Computed values

formula	space group	case	method	calculated widest gap near the Fermi level [eV]	calculated gap between filled and empty levels [eV]
F₂NbS₂	P1̄	neutral fluorine-site vacancy (V_F) (site 1 of 2), 30-site supercell	r²SCAN+D3(BJ)	0.897	0.651